Formula; Space group; Functional; Remark; Result
PtZrSi2; R-3m, no. 166; HSEsol; -; "elastic tensor component C33 186.5 GPa; elastic tensor component C44 78.70 GPa; polycrystalline Poisson's ratio ν (Hill average) 0.325; aggregate compressional wave velocity V_P 5.435 km/s; S-wave velocity of the polycrystalline material 2.765 km/s; Debye temperature from elastic constants 366.5 K"
Mg2HgS2Se; R3m, no. 160; r2SCAN meta-GGA; -; max. Γ phonon freq. (computed cell) 340.5 1/cm
AlHf4N2Te; P-6m2, no. 187; r2SCAN meta-GGA; -; electrical resistivity at 300 K 35.7 μΩ cm
InKCs2Br2Cl2; P2/m, no. 10; HLE16; doubtful; directionally averaged hole effective mass (harmonic mean) 2.358 mₑ